DFT results

MACE-MPA-0 (machine-learned potential) gives Ti2MoNiSi4 [Pm] a formation energy of -0.48 eV per atom. MS2 gives the cesium iron telluride CsFeTe<sub>2</sub> [C2/c] a magnetic moment of 0.00 μB per atom. r2SCAN+D3(BJ) gives Ga<sub>2</sub>In<sub>4</sub>As<sub>3</sub>Sb<sub>3</sub> [Amm2] (under 1.5 GPa pressure) a calculated band gap of 0.00 eV. r²SCAN gives the mercury iron fluoride HgFeF<sub>4</sub> [I4/mcm] a largest spin moment on one atom of 3.780 μB.